At the r2SCAN+rVV10 level, C8H8O4W (space group Aea2) shows an electron occupation of the 5d subshell per tungsten atom of 4.9, a centre of gravity of the occupied W 5d states with respect to the top of the valence band of -1.83 eV, an electron occupation of the 1s subshell per hydrogen atom of 0.7, a centre of gravity of the occupied H 1s states with respect to the top of the valence band of -5.70 eV, an electron occupation of the 2p subshell per carbon atom of 2.7 and a centre of gravity of the occupied C 2p states with respect to the top of the valence band of -4.80 eV. At the r2SCAN+U level, goethite (FeO(OH)) (space group Pnma) shows an electron occupation of the 3d subshell per iron atom of 5.6, a centre of gravity of the occupied Fe 3d states with respect to the top of the valence band of -5.71 eV, an electron occupation of the 2p subshell per oxygen atom of 5.2, a centre of gravity of the occupied O 2p states with respect to the top of the valence band of -3.31 eV, an electron occupation of the 1s subshell per hydrogen atom of 0.3 and a centre of gravity of the occupied H 1s states with respect to the top of the valence band of -6.59 eV. At the r2SCAN level, orthorhombic Pd3Cu2B (space group Cmmm, no. 65) shows an electron occupation of the 4d subshell per palladium atom of 9.3, a Pd 4d-band center vs. EF (occupied states) of -3.46 eV, an electron occupation of the 3d subshell per copper atom of 9.8, a Cu 3d-band center vs. EF (occupied states) of -2.32 eV, an electron occupation of the 2p subshell per boron atom of 2.3 and a B 2p-band center vs. EF (occupied states) of -5.09 eV. At the r2SCAN level, monoclinic ZrAg5 (space group C2/m, no. 12) shows an electron occupation of the 4d subshell per zirconium atom of 3.2, a Zr 4d-band center vs. EF (occupied states) of -1.91 eV, an electron occupation of the 4d subshell per silver atom of 9.8 and an Ag 4d-band center vs. EF (occupied states) of -4.99 eV. At the r2SCAN level, Ba2Zn3Ga4Al (space group P-4m2) shows an electron occupation of the 4p subshell per gallium atom of 2.9, a Ga 4p-band center vs. EF (occupied states) of -2.34 eV, an electron occupation of the 3p subshell per aluminum atom of 2.3 and an Al 3p-band center vs. EF (occupied states) of -3.33 eV. According to r2SCAN, monoclinic Yb2Cd(BO3)2 (space group C2/m, no. 12) has an electron occupation of the 2p subshell per boron atom of 1.1, a B 2p-band center vs. EF (occupied states) of -8.68 eV, an electron occupation of the 2p subshell per oxygen atom of 5.0 and an O 2p-band center vs. EF (occupied states) of -7.02 eV. According to r2SCAN+rVV10, YPTeSe3 (space group P-1) has an electron occupation of the 4d subshell per yttrium atom of 1.8, an electron occupation of the 3p subshell per phosphorus atom of 3.0, an electron occupation of the 5s subshell per tellurium atom of 1.8, a centre of gravity of the occupied Te 5s states with respect to the top of the valence band of -10.85 eV, an electron occupation of the 5p subshell per tellurium atom of 4.3 and a centre of gravity of the occupied Te 5p states with respect to the top of the valence band of -2.39 eV. At the r2SCAN+rVV10 level, tetragonal Pr9Sb5O5 (space group P4/n, no. 85) shows an electron occupation of the 2p subshell per oxygen atom of 4.8 and an O 2p-band center vs. EF (occupied states) of -5.32 eV.